Calculated properties

K2MgGeSe4 (I-42m, #121) by DFT (PBEsol) => formation energy per atom -0.95 eV/atom